hexagonal yttrium(III) oxide [P-3m1, No. 164], (0001) plane strained biaxially by +2.4%, remaining dimensions unchanged by GGA-PBEsol => min. optical phonon freq. at Γ (imag. as negative) 132.8 1/cm, relative permittivity ε$_r$ (electronic contribution, averaged over directions) 4.500, n$_∞$ (orientational average) 2.121, optical birefringence (extraordinary minus ordinary) -0.028 [lab value: unstrained Y2O3 (Ia-3): electronic permittivity 3.64; unstrained Y2O3 (bixbyite, Ia-3): refractive index 1.91 (at 589 nm)]
NbS [P-6m2], +2% biaxial strain in the (10-10) plane by LDA => min. optical phonon freq. at Γ (imag. as negative) 349.2 1/cm
PtCaSiN [P4/nmm, No. 129] by GGA-PBEsol => near-Fermi-level density of states (DOS, window half-width ≈ 0.2 eV) 0.197 states/eV per atom, G$_{Hill}$ 61.96 GPa, Hill-averaged Young's modulus 161.1 GPa, elastic constant C$_{11}$ 188.9 GPa, elastic constant C$_{12}$ 117.8 GPa, elastic constant C$_{13}$ 84.24 GPa
Ga$_2$In$_4$N$_3$As$_3$ [P3m1, No. 156] by HSE (remark: doubtful: it includes the strain energy of another functional's geometry) => formation energy from the elements 0.01 eV per atom